{"formula": "isolated slab of 5 cation layers cleaved from bulk Fm-3m fluorite CeO2 parallel to (111)", "case": "after adsorption of 7 H2O per 51 Å² on each of the two surfaces", "xc": "r²SCAN+rVV10", "remark": "not checked against measurements", "energy relative to the bulk cubic (fluorite, Fm-3m) phase and free H2O at 0 K [meV per cation]": -238.1}